DFT results

Q: What does r²SCAN+rVV10 give for LiReBr6 in C2/m, No. 12?
A: The theoretical band gap with spin-orbit coupling is 0.00 eV.

Task: estimate the r2SCAN meta-GGA result for Ta4Mn5Al in P4/mmm.
Answer: theoretical band gap with spin-orbit coupling 0.00 eV

Task: estimate the r2SCAN meta-GGA result for TaW in P4/nmm, No. 129.
Answer: theoretical band gap with spin-orbit coupling 0.00 eV

Q: What does r²SCAN+rVV10 give for BaAg3Sb2 in C2/m, No. 12?
A: The theoretical band gap with spin-orbit coupling is 0.00 eV.

Q: What does r2SCAN meta-GGA give for Sr2RhIr2 in Immm, No. 71?
A: The theoretical band gap with spin-orbit coupling is 0.00 eV.

Task: estimate the r2SCAN meta-GGA result for PtAg5 in P-62m, No. 189.
Answer: theoretical band gap with spin-orbit coupling 0.00 eV

Task: estimate the r2SCAN meta-GGA result for LaCuAu2 in C2/c, No. 15.
Answer: theoretical band gap with spin-orbit coupling 0.00 eV

Task: estimate the r2SCAN meta-GGA result for PdSnAs2 in C2/m.
Answer: theoretical band gap with spin-orbit coupling 0.00 eV

Q: What does HSE06 hybrid DFT give for HfPoS in P3m1, No. 156?
A: The theoretical band gap with spin-orbit coupling is 0.00 eV.

Task: estimate the r2SCAN meta-GGA result for Ta8Au in I4/mmm, No. 139.
Answer: theoretical band gap with spin-orbit coupling 0.00 eV

Task: estimate the r2SCAN meta-GGA result for TaPt3 in P63/mmc.
Answer: theoretical band gap with spin-orbit coupling 0.00 eV

Q: What does HSE06 hybrid DFT give for Cu2GaTe3 in Cc, No. 9?
A: The theoretical band gap with spin-orbit coupling is 0.00 eV.

Task: estimate the r2SCAN meta-GGA result for Pr3Tl5 in Cmcm (remark: 4f levels left out).
Answer: theoretical band gap with spin-orbit coupling 0.00 eV

Task: estimate the r2SCAN meta-GGA result for PdAgAu4 in C2/m, No. 12.
Answer: theoretical band gap with spin-orbit coupling 0.00 eV

Task: estimate the r²SCAN+rVV10 result for Cu3SbTe4 in I-42m, No. 121.
Answer: theoretical band gap with spin-orbit coupling 0.00 eV

Q: What does r2SCAN meta-GGA give for La2InSn2 in P4/mbm, No. 127?
A: The theoretical band gap with spin-orbit coupling is 0.00 eV.

Q: What does HSE06 hybrid DFT give for BaPt2P2 in I4/mmm, No. 139?
A: The theoretical band gap with spin-orbit coupling is 0.00 eV.

Task: estimate the r2SCAN meta-GGA result for WCr2 in Fd-3m, No. 227.
Answer: theoretical band gap with spin-orbit coupling 0.00 eV

Task: estimate the r2SCAN meta-GGA result for YPt8Ag3 in R3m.
Answer: theoretical band gap with spin-orbit coupling 0.00 eV

Q: What does HSE06 hybrid DFT give for TiTe in P4/nmm, No. 129?
A: The theoretical band gap with spin-orbit coupling is 0.00 eV.

Task: estimate the r2SCAN meta-GGA result for TiFe2Pt3 in Pmmm, No. 47.
Answer: theoretical band gap with spin-orbit coupling 0.00 eV

Task: estimate the r2SCAN meta-GGA result for Hf3Cu2Zn7 in R-3m, No. 166.
Answer: theoretical band gap with spin-orbit coupling 0.00 eV

Q: What does r²SCAN+rVV10 give for Na4Bi3VSe8 in R-3m, No. 166?
A: The theoretical band gap with spin-orbit coupling is 0.30 eV.

Q: What does r2SCAN meta-GGA give for Sr2MgPt7P3 in I-4m2, No. 119?
A: The theoretical band gap with spin-orbit coupling is 0.00 eV.

Task: estimate the r2SCAN meta-GGA result for AgAu5Ge in P4/mmm, No. 123.
Answer: theoretical band gap with spin-orbit coupling 0.00 eV

Task: estimate the r2SCAN meta-GGA result for Sr3OsN3 in Cmcm.
Answer: theoretical band gap with spin-orbit coupling 0.00 eV

Q: What does r2SCAN meta-GGA give for CaCu2Au4 in I4/mmm, No. 139?
A: The theoretical band gap with spin-orbit coupling is 0.00 eV.

Task: estimate the r2SCAN meta-GGA result for Pd7PtAg4 in P-1, No. 2.
Answer: theoretical band gap with spin-orbit coupling 0.00 eV

Q: What does HSE06 hybrid DFT give for IrAl3 in P42/mnm?
A: The theoretical band gap with spin-orbit coupling is 0.00 eV.

Q: What does r2SCAN meta-GGA give for SrCaCu2Sb2 in P-3m1, No. 164?
A: The theoretical band gap with spin-orbit coupling is 0.00 eV.

Q: What does r2SCAN meta-GGA give for Sr2EuReO6 in C2/m?
A: The theoretical band gap with spin-orbit coupling is 0.00 eV.

Q: What does r2SCAN meta-GGA give for MnNi4Pt4 in I4/mmm, No. 139?
A: The theoretical band gap with spin-orbit coupling is 0.00 eV.